Calculated properties

## tetragonal MgPb2SeTe2 in I4mm, tetragonal, (110) facet, 12.6 Å thick film
r2SCAN results
VBM depth below vacuum: 4.62 eV

## cubic SrF2 in Fm-3m, (111) surface, 6.8 Å film
HSE06@PBE results
VBM depth below vacuum: 9.46 eV
measured: SrF2 (Fm-3m): ionisation energy = 10.96 eV (printed as work function, counted from valence band top)

## PbMgO2 in P4/nmm, (100) surface, 9.6 Å film
PBE+D3 results
VBM depth below vacuum: 4.76 eV

## tetragonal ordered Sc0.8In0.2N in I4/mmm, tetragonal, (110) facet, 9.0 Å thick film
WC results
VBM depth below vacuum: 3.64 eV